Calculated properties

| crystal | space group | system | method | remark | electron affinity [eV] |
|---|---|---|---|---|---|
| Dy2O3 | Ia-3 | (111) surface, ending in 3 O over 3 O and 3 O, from the bulk band edges | HSE | 4f levels left out | 1.42 |
| (100) As2 Cd1 Ge1 K1 surface | No. 2 | top layer K, then K and 2 As, from the bulk band edges | r²SCAN+rVV10 | - | 1.73 |
| (102) Be1 Hg3 S4 surface | No. 121 | top layer S, then Hg₃BeS₂, from the bulk band edges | HSE | - | 4.94 |
| GeNTe | C2/m | (023) surface, ending in half a plane of Te over Ge, from the bulk band edges | HSE | - | 3.65 |
| (101) In1 Ir2 Nb2 Sb1 surface | No. 122 | top layer NbSb, then Ir, from the bulk band edges | HSE | - | 3.49 |
| In4(P2S6)3 | P21/c | (100) surface, ending in 9 S over 3 P, from the bulk band edges | r²SCAN+rVV10 | - | 4.51 |
| (110) Br4 Li2 Mg1 surface | No. 65 | top layer half a plane of Li, then 2 Br, from the bulk band edges | HSE | - | 1.09 |
| (102) Ga4 Mg1 Mn1 Se8 surface | No. 81 | top layer Se, then MgGa₂Se₃, from the bulk band edges | HSE | - | 3.84 |
| (0001) Fe1 Ni1 Sb2 Ti2 surface | No. 160 | top layer Sb, then Ni, from the bulk band edges | HSE | - | 3.91 |
| BaZrSiO5 | C2/c | (100) surface, ending in O over O and BaZrSiO, from the bulk band edges | r²SCAN | - | 1.63 |
| K2AgTaS4 | Fddd | (001) surface, ending in K over 2 S, from the bulk band edges | HSE | - | 2.08 |
| Pr3RuO7 | Amm2 | (100) surface, ending in 2 O over PrRu, from the bulk band edges | r²SCAN | 4f levels left out | 4.18 |
| Mg2Cd2Te3Se | C2 | (11-1) surface, ending in Mg over Te, from the bulk band edges | HSE | - | 3.77 |
| Pb2CrF7 | P21/c | (10-2) surface, ending in F over F, F and F, from the bulk band edges | HSE | - | 2.97 |
| (111) Ag2 Cu1 Te4 V1 surface | No. 111 | top layer V, then Te, from the bulk band edges | r²SCAN+rVV10 | - | 4.03 |
| (101̄4) Cs1 Nd1 Te2 surface | No. 166 | top layer Te, then CsNd, from the bulk band edges | r²SCAN+rVV10 | 4f levels left out | 3.03 |
| Na3AlP2 | Ibam | (121) surface, ending in Na over Na and NaAl, from the bulk band edges | r²SCAN | - | 1.45 |
| (110) Ge1 In4 Sb2 Te1 surface | No. 121 | top layer half a plane of Sb, then In, from the bulk band edges | HSE | - | 4.90 |
| (100) double perovskite barium magnesium tungstate surface | No. 225 | top layer MgWO₄, then O, from the bulk band edges | HSE | - | 2.97 |
| Cd5TeS4 | R3m | (11-20) surface, ending in Cd5TeS4 over Cd5TeS4, from the bulk band edges | r²SCAN+rVV10 | - | 4.87 |
| (001) Ca1 La2 Se4 surface | No. 122 | top layer half a plane of Ca, then 2 Se, from the bulk band edges | r²SCAN+rVV10 | - | 2.66 |
| (100) C₇H₉Cl₄Hg₂NO surface | No. 2 | top layer H, then Cl, O, H, Cl, C, H and HgC₃H₃, from the bulk band edges | HSE | - | 3.88 |
| CuMgVO4 | Cmcm | (111) surface, ending in half a plane of MgO2 over Cu, from the bulk band edges | r²SCAN | - | 4.19 |
| (100) H8 K1 N3 surface | No. 20 | top layer 2 H, then 2 H, N, 2 H, 2 N, 2 H and 2 K, from the bulk band edges | r²SCAN+rVV10 | - | 1.49 |
| (010) Ba1 In2 Se4 surface | No. 70 | top layer Se, then In, from the bulk band edges | r²SCAN+rVV10 | - | 4.35 |
| Mg2VN3 | C2/c | (111) surface, ending in N over Mg2VN2, from the bulk band edges | r²SCAN | - | 3.17 |
| (001) orthorhombic zinc monoantimonide surface | No. 61 | top layer Zn, then Sb, from the bulk band edges | r²SCAN | - | 4.05 |
| (100) As1 Ge2 P3 Zn2 surface | No. 5 | top layer half a plane of AsP, then ZnGe, from the bulk band edges | HSE | - | 3.83 |
| (001) O9 V2 Zn4 surface | No. 4 | top layer 2 O (out of 3 O), then O, V, half a plane of V, O, ZnO, O (out of 3 O) and 2 O, from the bulk band edges | HSE | - | 5.91 |
| (011) Cr1 Mo1 O7 V1 surface | No. 2 | top layer O, then O, V and O, from the bulk band edges | HSE | - | 5.55 |
| InNbO4 | P2/c | (010) surface, ending in 2 O over In, from the bulk band edges | r²SCAN | - | 3.43 |
| (100) Ba3 Si4 surface | No. 136 | top layer half a plane of Ba, then Si, from the bulk band edges | HSE | The ionisation energy lies outside the usual range, so it may be wrong | 1.54 |